crystal	theory	remark	electron barrier [eV]	hole barrier [eV]
TaN(10$\bar{1}$0) (P$\bar{6}$m2) on InSe(0001) (P$\bar{6}$m2)	r2SCAN+rVV10 with HSE06 band edges	this method failed a lab check: a barrier's change between two metals on one substrate	0.88	0.22